First-principles data

formula & space group & case & functional & remark & isotropic hyperfine coupling A_iso of the ⁷³Ge nucleus [MHz] & ⁷³Ge dipolar hyperfine constant T (A∥ = a_iso + 2T) [MHz] \\
\hline
zinc-blende SiGe & F-43m & interstitial Zn, an ordered alloy, charge +1, spin 1/2, about Td symmetry, nucleus: Ge with 4 Si at 2.40 to 2.47 Å and 1 Zn at 2.83 Å, 2.83 Å from the atom with the most spin, mean of 6 alike & PBEsol on HSE06 geometries & another electronic state than HSE06's; not a gapped ground state in this method; the isotropic part lacks core polarization & 0.13 & 0.01 \\
diamond-cubic Ge & Fd-3m & interstitial C atom, at the measured lattice, charge +1, spin 1/2, about C2v symmetry, nucleus: Ge with 1 C at 1.86 Å and 2 Ge at 2.39 Å, 1.86 Å from the atom with the most spin & r²SCAN on HSE06 geometries & the isotropic part lacks core polarization & 11.1 & 0.47 \\
rutile GeO2 & P4_2/mnm & Tc at the Ge position, charge +1, spin 1, about C2h symmetry, nucleus: Ge with 6 O at 1.85 to 1.91 Å, 2.93 Å from the atom with the most spin, mean of 2 alike & DD-PBE0 on HSE06 geometries & the ground state is unsure; the isotropic part lacks core polarization & -15.9 & -0.51 \\